{"compound": "Y2Ir6B", "space_group": "Fm-3m", "method": "r2SCAN", "mean Bader charge (Y) [e]": 1.74, "mean Bader charge (Ir) [e]": -0.61, "mean Bader charge (B) [e]": 0.17}
{"compound": "potassium cobalt chromium sulfide KCo2Cr3S8", "space_group": "C2/m, no. 12", "method": "r2SCAN", "mean Bader charge (K) [e]": 0.84, "mean Bader charge (Co) [e]": 0.80, "mean Bader charge (Cr) [e]": 1.39, "mean Bader charge (S) [e]": -0.83}
{"compound": "zinc manganese indium fluoride ZnMnIn2F6", "space_group": "Fm-3m, no. 225", "method": "r²SCAN+U", "mean Bader charge (Zn) [e]": 1.51, "mean Bader charge (Mn) [e]": 1.65, "mean Bader charge (In) [e]": 0.95, "mean Bader charge (F) [e]": -0.84}
{"compound": "calcium platinum silicide Ca3Pt4Si2", "space_group": "C2/m, no. 12", "method": "r2SCAN", "mean Bader charge (Ca) [e]": 1.42, "mean Bader charge (Pt) [e]": -1.56, "mean Bader charge (Si) [e]": 0.99}